DFT results

Within r²SCAN+U+rVV10, Mo2O5 (Pmmn) is found to have a field gradient Vzz (Mo) of 16.9 ×10²¹ V/m², a field gradient's asymmetry (Mo) of 0.42, a quadrupole coupling size (Mo) of 8.98 MHz and a highest NQR line (Mo) of 2.61 MHz.

Ca3CoRhO6 (P-1) was studied in r²SCAN+U, where its field gradient Vzz (Co) equals -3.10 ×10²¹ V/m², its field gradient's asymmetry (Co) equals 0.16, its quadrupole coupling size (Co) equals 31.5 MHz and its highest NQR line (Co) equals 6.72 MHz.

Cs6OS2 (P21/c) was studied in r²SCAN+rVV10, where its field gradient Vzz (O) equals -0.28 ×10²¹ V/m², its field gradient's asymmetry (O) equals 0.50, its quadrupole coupling size (O) equals 0.175 MHz, its highest NQR line (O) equals 0.050 MHz, its field gradient Vzz (S) equals 1.24 ×10²¹ V/m² and its field gradient's asymmetry (S) equals 0.64.

Within r2SCAN, Ti2RuS4 (C2/m) is found to have a field gradient Vzz (Ti) of -2.39 ×10²¹ V/m², a field gradient's asymmetry (Ti) of 0.08, a quadrupole coupling size (Ti) of 14.3 MHz, a highest NQR line (Ti) of 3.06 MHz, a field gradient Vzz (Ru) of 4.31 ×10²¹ V/m² and a field gradient's asymmetry (Ru) of 0.39.